Calculated properties

At the HSE06+D3 level, cadmium indium selenide [#121] shows a theoretical least direct gap of 1.79 eV, a density of 5.68 g/cm³ and an energy above competing phases of -29 meV/atom. Experiment gives CdIn2Se4 (pseudocubic, P-42m) a smallest direct gap of 1.72 eV (300 K, optical). Experiment gives CdIn2Se4 (tetragonal pseudocubic, P-42m) a density of 5.54 g/cm³.